Computed values

Compound  Space group  Case  Theory  Isotropic ¹⁷O HFCC [MHz]  Anisotropic ¹⁷O hyperfine coupling constant b (A∥ = a + 2b) [MHz]  Spin-up minus spin-down electron count in the atom's Voronoi cell [electrons]
monoclinic HfO2  P21/c  Nb on Hf's site next to S on O's site, charge 0, spin 1/2, on the O site with 3 Hf at a mean 2.08 Å, about C1 symmetry, nucleus: O with 2 Hf at 2.07 to 2.08 Å and 1 Nb at 2.09 Å, 2.09 Å from the atom with the most spin  PBEsol on HSE06 geometries  2.94  -3.91  0.042